DFT results

According to B3LYP-D4/C-PCM, the transition structure of aqueous Ga-N bond scission by water in the GaF2(H2O)-NHGa(OH)2(H2O) cluster representing GaN (3 further explicit waters, in pure water, hydrolysis; at this point: Ga-N breaks) has a Ga–N_LG distance (LG: leaving group) of 3.156 angstrom and an imaginary-mode frequency νi (magnitude) of 66 cm^-1.
At the B3LYP-D4/C-PCM level, the transition structure of aqueous Ga-N bond scission by water in the Ga(OH)F(H2O)-NHGa(OH)2(H2O) cluster representing GaN (3 further explicit waters, in pure water, hydrolysis; at this point: Ga-N breaks) shows a Ga–N_LG distance (LG: leaving group) of 3.003 angstrom and an imaginary-mode frequency νi (magnitude) of 90 cm^-1.